{"compound": "Mn₃Co₃Pt₂", "space_group": "#99", "method": "DFT-LDA", "remark": "not the ground state; doubtful: it includes the strain energy of another functional's geometry", "energy of formation [eV/atom]": 0.21}
{"compound": "BaSrRhO4", "space_group": "I4mm", "method": "MACE-MPA-0 (machine-learned potential)", "energy of formation [eV/atom]": -2.05}
{"compound": "ordered BaZr₀.₅Ti₀.₅O₃", "space_group": "#123", "method": "DFT (PBEsol)", "energy of formation [eV/atom]": -3.29}
{"compound": "VCo3N", "space_group": "Pm-3m", "method": "revPBE", "remark": "doubtful: it includes the strain energy of another functional's geometry", "energy of formation [eV/atom]": 0.05}
{"compound": "Hg2TeS", "space_group": "Fmmm", "method": "r2SCAN meta-GGA", "remark": "doubtful", "energy of formation [eV/atom]": 0.13}
{"compound": "InGa₅NAs₅", "space_group": "#156", "method": "PET-OMAD-S (machine-learned potential)", "energy of formation [eV/atom]": -0.13}
{"compound": "CSi₃", "space_group": "#5", "method": "DFT (PBE)", "energy of formation [eV/atom]": 0.39}
{"compound": "ordered ZnS₀.₂₅Se₀.₅Te₀.₂₅", "space_group": "#156", "method": "DFT (PBE)", "remark": "doubtful: it includes the strain energy of another functional's geometry", "energy of formation [eV/atom]": -0.63}
{"compound": "PtPdGeSi", "space_group": "P21/m", "method": "DFT (PBEsol)", "energy of formation [eV/atom]": -0.60}
{"compound": "ZrMoCo₆", "space_group": "#25", "method": "SevenNet-l3i5 (machine-learned potential)", "energy of formation [eV/atom]": -0.12}
{"compound": "Ba₂GaTaO₆", "space_group": "#225", "method": "r2SCAN meta-GGA", "energy of formation [eV/atom]": -3.05}
{"compound": "Ga2TeS", "space_group": "P4/mmm", "method": "PW91", "remark": "doubtful: it includes the strain energy of another functional's geometry", "energy of formation [eV/atom]": -0.25}
{"compound": "Y₃Sc₂AlN₆", "space_group": "#156", "method": "DFT (PBEsol)", "remark": "doubtful: it includes the strain energy of another functional's geometry", "energy of formation [eV/atom]": -1.73}
{"compound": "rock-salt VC", "space_group": "#225", "method": "revPBE", "energy of formation [eV/atom]": -0.51, "experiment": "formation enthalpy -102.6 kJ/mol, or -0.5317 eV/atom (NaCl type)"}
{"compound": "Cu₂PI", "space_group": "#156", "method": "PBE+D3(BJ)", "energy of formation [eV/atom]": 0.12}
{"compound": "Cu₃AsP₂Cl₂", "space_group": "#42", "method": "PBE+D3", "energy of formation [eV/atom]": -0.11}